[WC] ZrO2 [P42/nmc] (remark: doubtful): hole mass (harmonic mean over directions) = 1.495 m_e